DFT results

Calculations on a two-dimensional crystal of MoReSe4 (ε = +2.25% along the shortest lattice translation, zero transverse strain) with rev-vdW-DF2 yield a work function Φ of 4.4 eV. With r²SCAN, we obtain for a sheet of MoReTe4 a work function Φ of 4.5 eV. Calculations on a two-dimensional crystal of tantalum(IV) selenide (TaSe2) with LDA yield a work function Φ of 5.6 eV. Calculations on a two-dimensional crystal of WPtS4 with PBE+SOC (remark: doubtful) yield a work function Φ of 4.7 eV. Calculations on a two-dimensional crystal of NbWTe4 (uniaxially strained in-plane by +3%, normal to a shortest lattice vector) with r²SCAN+rVV10 yield a work function Φ of 5.1 eV. With PBEsol, we obtain for a two-dimensional crystal of HfTiSe2Te2 a work function Φ of 5.1 eV. Calculations on a two-dimensional crystal of TiVPbS6 (at the lattice parameters of TiVSnS6) with PBEsol yield a work function Φ of 5.8 eV. Calculations on a two-dimensional crystal of ZrTiS2Se2 with PBEsol yield a work function Φ of 5.5 eV.